Simulation summary

RuFeIrSi (ruthenium iron iridium silicide) (F4̄3m, No. 216), (110) face, 8.3 Å thick film | DFT (r2SCAN) | magnetic moment per atom 1.06 μ_B/atom
Rh₄Ni₃Ge (rhodium nickel germanide) (I4/mmm, No. 139) | DFT-PBEsol | magnetic moment per atom 0.16 μ_B/atom
intermetallic FeCo₄Al₅ (P4/mmm, No. 123), (110) face, 8.0 Å thick film | DFT (LDA) | magnetic moment per atom 0.18 μ_B/atom
intermetallic Co₄PtNi₃ (R3m, No. 160), (112̄0) face, 6.3 Å thick film | DFT-PBEsol | magnetic moment per atom 1.19 μ_B/atom
PuOs₂Si₂ (plutonium osmium silicide) (I4/mmm, No. 139) | DFT (r2SCAN) | magnetic moment per atom 1.08 μ_B/atom
Zr₂VTe₆ (zirconium vanadium telluride) (C2/m, No. 12) | HSE06+D3(BJ) | magnetic moment per atom 0.20 μ_B/atom
intermetallic GdAl, film, in (110) orientation,, ~8 Å thick, outermost Al replaced by Mg | DFT (LDA) | magnetic moment per atom 3.66 μ_B/atom
K2CuO2 (I4/mmm), (100) surface, 7.7 Å film | DFT (r2SCAN) | magnetic moment per atom 0.20 μ_B/atom
Fe2CoNi3 (P-3m1), (10-10) surface, 8.5 Å film | DFT-PBEsol | magnetic moment per atom 1.50 μ_B/atom
PdCrO₄ (palladium chromium oxide) (I4₁md, No. 109) | hybrid DFT (HSE06) | magnetic moment per atom 0.33 μ_B/atom
intermetallic Co₄Ni₃ (Immm, No. 71), (100) face, 4.9 Å thick film | vdW-DF2 | magnetic moment per atom 1.25 μ_B/atom
intermetallic CoCu₄, film, in (0001) orientation,, ≈10-Å-thick layer, film plane {111} in the underlying cubic frame, outermost Cu exchanged for Fe | LDA (VWN) | magnetic moment per atom 1.25 μ_B/atom